We ran LAK + Boltzmann transport with a constant relaxation time on La$_{2}$Ir$_{7}$ (space group R-3m, no. 166) (r2SCAN structure) (remark: the same calculation in r2SCAN missed its lab check on Hall coefficients for a constant mean free path) and found that its ordinary weak-field Hall coefficient at 295 K (negative if electron-like) (field along a) is 4.62 ×10⁻¹⁰ m³/C, its ordinary weak-field Hall coefficient at 295 K (negative if electron-like) (field along c) is 2.48 ×10⁻¹⁰ m³/C and its ordinary weak-field Hall coefficient at 295 K (negative if electron-like) (averaged over directions) is 3.90 ×10⁻¹⁰ m³/C.
When a Si–Ge defect pair ($\mathrm{Si_{i}}$–$\mathrm{Ge_{Si}}$) in silicon-I (charge -1, spin 1/2, about Cs symmetry, nucleus: Si with 4 Si at 2.35 to 2.47 Å and 1 Ge at 2.53 Å, 2.53 Å from the atom with the most spin, mean of 2 alike) is calculated with HSE06 (remark: probably depends on the cell's size; sensitive to the k-mesh; the isotropic part lacks core polarization), the principal ²⁹Si hyperfine value (smallest in size) is 20.1 MHz, the principal ²⁹Si hyperfine value (middle in size) is 21.0 MHz and the principal ²⁹Si hyperfine value (largest in size) is 22.6 MHz.
We ran transition-state theory on rev-vdW-DF2//r2SCAN+rVV10 on trimethylaluminium adsorbed on a full inhibitor layer of acetic acid (bound by AcOH + OH* → C2H3O2* + H2O; 3.4 per nm²), less one molecule per cell, on amorphous SiO2 with 4.1 OH per nm² (1.45 nm² cell) (remark: not checked against measurements; one patch of a glass that a learned potential made; the slab has a lower form; with estimated vibrations) and found that its Arrhenius activation energy of molecular desorption (250 °C) is 0.93 eV, its log10 of the rate constant of molecular desorption in s⁻¹ (150 °C) is 7.5, its log10 of the rate constant of molecular desorption in s⁻¹ (250 °C) is 9.6 and its log10 of the rate constant of molecular desorption in s⁻¹ (350 °C) is 11.0.
We ran rev-vdW-DF2 on the reaction Ru(EtCp)(dmpd)* + H* → Ru(dmpd)* + EtCpH* on Ru(0001) precovered with 10.1 H per nm² (1.59 nm² cell, EtCpH: 1-ethylcyclopentadiene, dmpd: 2,4-dimethylpentadienyl) (remark: this method missed its lab check on clean surfaces' barriers; the search may have missed a lower arrangement of the layer; only an estimate, as no saddle converged) and found that its activation barrier from the separately adsorbed reactants is 1.70 eV.
When Sb on Ga's site in InGaZnO4 (space group P2/m) (Ga and Zn ordered in rows, charge +1, spin 1/2, about Cs symmetry) is calculated with DD-PBE0 on HSE06 geometries (remark: this charge is never the stable one), the net spin on all the Ga atoms is 0.04 electrons, the net spin on all the In atoms is 0.01 electrons, the net spin on all the O atoms is 0.62 electrons, the net spin on all the Sb atoms is 0.29 electrons and the net spin on all the Zn atoms is 0.04 electrons.
We ran scalar-relativistic r2SCAN on a two-atom system of uncharged Cu and Lu in free space (lowest electronic state found, the interaction energy over the bare nuclei's repulsion) (remark: not checked against measurements) and found that its screening function (0.8 Å apart) is 0.0107, its screening function (0.9 Å apart) is 0.00699, its screening function (1 Å apart) is 0.00466, its screening function (1.1 Å apart) is 0.00313, its screening function (1.2 Å apart) is 0.00208 and its screening function (1.3 Å apart) is 0.00138.
When N$_{2}$H$_{4}$/NiSi(010), clean surface, Pnma setting (b shortest) (coverage 0.89 per nm², reacted: split into 2 × NH2 (on Si), 1 N-N bond opened) is calculated with vdW-DF2 (remark: not checked against measurements; the thin slab distorts; the surface is metastable, as it has a lower form; other products may be lower), the reactive adsorption energy from the gas (negative if exothermic) is -3.47 eV.
When an O vacancy holding one H in amorphous Ga-Zn oxide (Ga:Zn = 1:2) (charge -1, with H bonded to Ga at 1.58 Å, and 2.58 Å from the nearest O) is calculated with r²SCAN (remark: a learned potential made the glass; this method's wavenumbers just missed their lab check), the highest harmonic wavenumber of H is 1782 cm-1 and the Bader charge of H is -0.45 e.
We ran r2SCAN+rVV10 on polar orthorhombic (Pca21) HfO2 with Ca on 6.25% of the cation sites and compensating vacancies on 3.12% of the O sites ((001) film at +2% biaxial strain, one quasi-random Hf30Ca2O62 cell, single domain, axis 1 the long one and 3 along the polarization as counted from fluorite) and found that its clamped-ion piezoelectric constant e33 is 0.49 C/m², its internal-strain part of the piezoelectric constant e33 is -2.29 C/m² and its clamped-ion elastic constant C33 is 412 GPa.
When the second intermediate in the aqueous cleavage of the Si-N bond of Si(OSiH3)2(NH2)-NHSiH3 (a cluster model of silicon oxynitride) by HF with H3O⁺ (3 further explicit waters, etchant at 1 mol/L, its parts already together, associative path; at this point: adduct) is calculated with ωB97M-V/SMD//B3LYP-D4, the Si-N Wiberg bond order (bond to the leaving group) is 0.47, the intrinsic atomic orbital charge on the central Si is 1.90 e, the intrinsic atomic orbital charge on the leaving N is -0.94 e and the Si-F Wiberg bond order (new bond) is 0.58.
We ran r²SCAN on HfO$_{2}$ (polar orthorhombic Pca2₁) doped with Ba on 3.12% of the cation sublattice and charge-balanced by vacancies on 1.56% of O sites ((001) film at +2% biaxial strain, one quasi-random Hf31BaO63 cell, uniform polarization reversal through the tetragonal structure) (remark: not checked against measurements; the tetragonal structure is no minimum here, so the path may pass by others) and found that its switching barrier is 54.2 meV per formula unit, its energy of the reversed state relative to the start, with the dopants left in place is 38.8 meV per formula unit and its spontaneous polarization (half the charge switched along c) is 37.9 μC/cm².
We ran ωB97M(2)//PBE0-D3(BJ) on the gas-phase reaction Si(iPr)Cl3 → SiCl3 + iPr and found that its bond dissociation enthalpy at 298 K is 376.7 kJ/mol.